First-principles data

a free-standing HfO2 slab (parent phase: polar orthorhombic Pca21, orientation: (010), cation layers: 6) (polar axis c, 2×1 cell, bare, doped with 1 La for Hf and 1 interstitial H per 53 Å² cell, dopants in the middle layers) was studied in r2SCAN+rVV10 (remark: not checked against measurements), where its E_sol (from H2O and hexagonal La2O3, releasing m-HfO2) equals -0.378 eV per La.

Within RPBE on rescaled r2SCAN geometries, cleavage through a sheet of Zr on Co sites in the (111) plane of CoSi2 in Fm-3m (fluorite-type structure, 2.05 Zr per nm² or 1 per 4 primitive cells of the plane, neutral cell, cut between atomic planes 1.53 Å apart, with Si outermost on both sides) (remark: not checked against measurements) is found to have a change in the work of rigid separation from the pure host value, per zirconium atom of -0.74 eV, a peak cohesive stress in unrelaxed cleavage, approximated by the stress at r2SCAN's peak-stress opening of 23.7 GPa and a relative change in maximum cleavage stress with respect to the pristine crystal, estimated at the separation where the r²SCAN traction peaks of -6.0 %.

The Au(Si)-Si(i) complex in Si (μ_tot(q = 0) = 1 μB, μ_tot(q = -1) = 0 μB, q = -1 in a metastable atomic configuration) was studied in HSE06 (remark: it has rearranged away from the named sites; one charge is never the lowest (negative U)), where its configuration coordinate displacement ΔQ for the 0/-1 transition equals 0.24 amu^½ Å and its largest atomic displacement between the 0 and -1 charge states equals 0.01 angstrom.

Within HSE06, V_O near the a-La2O3/a-SiO2 interface (2.4 Å from interface 1 on the amorphous La2O3 side) (remark: one site in one model; the glass itself may hold the carrier; a lower electronic state wasn't relaxed; a broken-symmetry spin state; this method missed its lab check) is found to have a trap energy E_T − E_V for the -1/-2 transition, with respect to the a-La2O3 valence band of 4.66 eV.

Within LAK on r2SCAN geometries, a Ga atom (bonded to 4 O; 3.22 Å from the defect) at an O vacancy with one H 2.1 Å away (charge -1; as H on metal; the missing O was bonded to 3 Ga; the metals nearest to the vacant site are Ga at 1.5 Å, Ga at 1.6 Å, Ga at 2.1 Å, Ga at 3.2 Å and Zn at 3.3 Å) in non-crystalline Ga-Zn oxide of metal composition Ga:Zn = 5:1 (remark: such values missed their lab check; a learned potential made the glass; metals trap two of the electrons; the sign means little, as η is near 1) is found to have a ⁷¹Ga quadrupole coupling C_Q (eQV_zz/h) of 15.9 MHz.

Within r2SCAN with semicore states, an O atom (bonded to 2 In and 1 Ga at 1.83 to 2.14 Å) in amorphous In-Ga oxide (In:Ga = 2:1) (defect-free, quenched sample 4) (remark: such values missed their lab check; a learned potential made the glass) is found to have a C_Q (e²qQ/h) of ¹⁷O of 5.52 MHz.

Within r²SCAN, Te on As's site at the Ga core of the Lomer edge dislocation in GaAs in F-43m (Burgers vector 1/2⟨110⟩, line along ⟨110⟩, glide plane (001), core structure: 5/7 ring, one defect per 16.0 Å of line) (remark: the crystal between the cell's cores is strongly sheared) is found to have a d_NN(Te) at the dislocation core, q = +1 of 2.74 angstrom, a q_Löwdin(Te) at the dislocation core, defect charge q = +1 of 0.16 e, a distance r from the core center, most stable site, charge state +1 of 2.6 angstrom and a ΔV/V (Voronoi) of its most favorable site in the clean core (q = +1) of 23.7 %.

The band of the wag of SiH2 bonded to two O (one mode per cell) at the reacting site after the step O-SiH2(NEt2)* + H2O → O-SiH2(OH)* + HNEt2 (earlier: SiH2(NEt2)2 binds at O-H and loses NEt2 as HNEt2) on a-InGaZnO4 with 6.9 surface OH sites per nm² (computational cell 1.2 nm² in area) was studied in rev-vdW-DF2 (remark: such values missed their lab check in r2SCAN+rVV10; one small patch, and a learned potential made the glass; the product may have lower forms), where its harmonic vibrational frequency equals 905 cm-1.

a wurtzite-phase AlN(0001) film with top and bottom MoSi2(110) electrodes shorted together (8 cation planes thick, tetragonal MoSi2 strained to fit the film, abrupt single-domain model, polarized from bottom to top, with one N vacancy in the outermost layer at the top interface, one per 75 Å², neutral cell) was studied in LDA on r2SCAN+rVV10 geometries (remark: not checked against measurements; an electrode reconstructed), where its vacancy formation energy E_f (N2 reference at 0 K, no correction) equals 3.73 eV.

gaseous SbCl2(OtBu) (name: (tert-butoxo)dichloroantimony) was studied in binary-encounter-Bethe (BEB) theory on Hartree-Fock orbitals with an ωB97M-V threshold (remark: not checked against measurements), where its electron energy at which the ionization cross section peaks equals 74 eV.

A Ga atom (bonded to 6 O; to 5 O without the defect; 2.45 Å from the defect) at interstitial H (charge +1; as a hydroxyl; nearest metals Ga at 2.4 Å, In at 2.6 Å, In at 2.7 Å, Zn at 2.8 Å and In at 3.0 Å) in non-crystalline In–Ga–Zn oxide with [In]:[Ga]:[Zn] = 3:1:1 was studied in r²SCAN (remark: such values missed their lab check; a learned potential made the glass), where its ⁷¹Ga quadrupole coupling C_Q (eQV_zz/h) equals -19.2 MHz and its quadrupole asymmetry parameter η equals 0.33.

the reaction HfCp2Cl* → HfCp2* + Cl* on Si-terminated HfSi(210) (axes b < c < a) was studied in harmonic transition-state theory on RPBE//rev-vdW-DF2, where its base-10 logarithm of the forward reaction rate constant in s⁻¹ at 200 °C equals 8.2, its base-10 logarithm of the forward reaction rate constant in s⁻¹ at 300 °C equals 9.2, its base-10 logarithm of the forward reaction rate constant in s⁻¹ at 400 °C equals 9.9 and its log10 of the site-normalized backward rate constant in s⁻¹ at unit coverages, 300 °C equals 13.1.

Within ωB97M-V/SMD//B3LYP-D4, the aqueous cleavage of the Si-Ge bond of Si(OH)2-Ge on an edge of a ten-atom cage cut from silicon and capped with H, as on a (100) face, with Si elsewhere (a cluster model of SiGe) by water (+3 explicit H2O, pure H2O, associative) (remark: this method missed its lab check) is found to have a ΔG_RC relative to isolated reactants (T = 25 °C) of 8.0 kJ/mol, a G(TS1) − G(separated reactants) for Si–O formation at 25 °C of 48.7 kJ/mol, a free-energy difference at 25 °C (first intermediate, an adduct, minus separated reactants) of 45.9 kJ/mol, a relative Gibbs energy of TS2 (Si-Ge cleavage and H transfer, 25 °C, separated reactants = 0) of 48.4 kJ/mol, a Gibbs energy of the 2nd intermediate with respect to the infinitely separated reactants at 25 °C (bond ruptured, new group attached to the centre) of 42.6 kJ/mol and a Gibbs free energy of TS3 (2 H transfers) relative to the separated reactants at 25 °C of 47.0 kJ/mol.

the aqueous equilibrium [Sb(OH)3] + Br⁻ + H⁺ ⇌ [SbBr(OH)2(H2O)] was studied in ωB97M-V/SMD//B3LYP-D4 with no outer waters and a literature proton hydration energy (remark: not checked against measurements, and ωB97M-V/SMD's mean absolute error on binding constants is 9.3 log units), where its decimal logarithm of the equilibrium constant K at 25 °C equals 2.3 and its standard Gibbs energy of reaction (Δ_rG°) at 25 °C equals -13.2 kJ/mol.

Within HSE06-D3(BJ)//r2SCAN+rVV10, the reaction Ga(CF3COO)2* + F* → Ga vacancy + GaF(CF3COO)2(g) at a top Ga atom (originally bonded to 3 F and 2 O) on fluorinated (010)-oriented beta-phase Ga2O3, fluorine areal density 11.6×10¹⁴ cm⁻² (periodic surface cell, 1.37 nm² in area) (remark: not checked against measurements; the surface is metastable, as it has a lower form) is found to have an etch product desorption energy of 5.34 eV.

Within r²SCAN, a Si vacancy with added 4 H near the interface of Si3N4 on Si(001) (1.2 Å from interface 1 on the Si side) (remark: one site in one model; this method missed its lab check) is found to have a relaxed Si-H bond length, charge 0 of 1.474 angstrom, a harmonic Si-H stretch wavenumber, charge state 0 of 2287 cm-1, a Si-H stretching-mode wavenumber including anharmonicity, charge state 0 of 2224 cm-1, a Si-D stretch frequency in the harmonic approximation, charge state 0 of 1645 cm-1 and a ν_anh(Si-D), charge 0 of 1613 cm-1.